DFT results

At the r2SCAN level, Ca₂CuGe₃ in Fmmm shows a bulk modulus B of 64 GPa.